Computed values

H2O(ad) + O(ad) → 2 OH(ad) on (10-11)-oriented Ru / r2SCAN+rVV10//rev-vdW-DF2 (remark: the same calculation in rev-vdW-DF2 missed its lab check) / activation barrier from the separately adsorbed reactants 0.35 eV
Langmuir–Hinshelwood step MoOCl4* + SiH3* → MoOCl3* + SiH3Cl* on Mo(321) / RPBE//rev-vdW-DF2 (remark: only an estimate, as no saddle converged; further bonds break past the saddle) / activation barrier from the separately adsorbed reactants 0.77 eV